ZrSi2C3 in Imm2 / PBEsol / lowest optical phonon at the zone centre (negative if imaginary) 167.2 cm⁻¹
AlAsO4 in Cmcm / r2SCAN / mean electron mass 0.41 electron masses
RuB in P-6m2 / PBEsol+SOC / density of states within about 0.2 eV of the Fermi level 0.282 states/eV per atom / mean Fermi velocity 6.504 10⁵ m/s
K2LiScI2Br4 in I4/m, -0.75% biaxial strain in the (110) plane / r2SCAN+rVV10 / volume 30.9 Å³ per atom
Ag4Li4Se3S in Cm / vdW-DF-C09 / energy of formation -0.66 eV per atom
HSbS2 in C2/m, +1.6% (010) biaxial strain / BEEF-vdW / volume 24.8 Å³ per atom
MgGeN2 in R3m / PET-MAD-S 1.6 (machine-learned potential) / lowest optical phonon at the zone centre (negative if imaginary) 171.7 cm⁻¹ / mean lattice thermal conductivity at 300 K 53.36 W/(m K) / lattice thermal conductivity across the c axis at 300 K 58.55 W/(m K) / lattice thermal conductivity along the c axis at 300 K 42.98 W/(m K) / mean lattice thermal conductivity at 300 K with a single isotope of each element 60.64 W/(m K)
Pd2Mn in Immm / PBEsol (remark: not the ground state) / lowest optical phonon at the zone centre (negative if imaginary) 121.8 cm⁻¹